Crystal  Symmetry  Functional  Cell volume per atom [Å³ per atom]
YSc3O6  No. 206  HSEsol  12.3
Zn5S3F4  P-4m2  r²SCAN+rVV10  16.2